Calculated properties

crystal & symmetry & system & theory & remark & result \\
\hline
BeCd4Se5 & I-4 & - & mTASK & - & hole mass (harmonic mean over directions) 0.373 m_e \\
Cu3ScIn2O6 & C2/m & - & LAK & doubtful & hole mass (harmonic mean over directions) 4.466 m_e \\
ordered Cs$_{1.5}$Rb$_{0.5}$GeCl$_3$Br & Amm2, #38 & - & DFT-PBEsol & doubtful & hole mass (harmonic mean over directions) 0.206 m_e \\
Pb4GeTe5 & I4 & - & AM05 & doubtful & hole mass (harmonic mean over directions) 0.158 m_e \\
C$_4$Si$_3$Ti & Cm, #8 & - & OFR2 & - & hole mass (harmonic mean over directions) 1.203 m_e \\
SeSr$_3$Te$_2$ & Immm, #71 & - & optB88-vdW & - & hole mass (harmonic mean over directions) 0.382 m_e \\
CsMgTlCl6 & P312 & - & HLE16 & doubtful & hole mass (harmonic mean over directions) 7.832 m_e \\
Janus SnSSe & P3m1 & sheet, 3 layers & r2SCAN+D3(BJ) & - & hole mass (harmonic mean over directions) 0.428 m_e \\
YPSe4 & P-1 & sheet, 2 layers & HSE06+D3(BJ) & doubtful & hole mass (harmonic mean over directions) 1.551 m_e \\
ordered Cs$_2$AuCuTe$_{0.5}$SeS$_{0.5}$ & P1, #1 & - & DFT-PBEsol & doubtful: it relaxed to a cell whose proportions differ from the given one's by over 8% & hole mass (harmonic mean over directions) 0.424 m_e; shear modulus (Hill average) 5.66 GPa; Young's modulus (Hill average) 15.09 GPa; highest zone-centre vibration of the computed cell 381.0 cm⁻¹; energy of mixing from Cs2AuCuTeSe and Cs2AuCuSeS in the Cm structure 3.473 meV/atom; Poisson's ratio (Hill average) 0.333 \\
2H-silver aluminum oxide & - & - & DFT-PBEsol & doubtful & hole mass (harmonic mean over directions) 3.018 m_e \\
F$_6$RuTl & R$\bar{3}$m, #166 & - & DFT-PBEsol & doubtful & hole mass (harmonic mean over directions) 2.405 m_e \\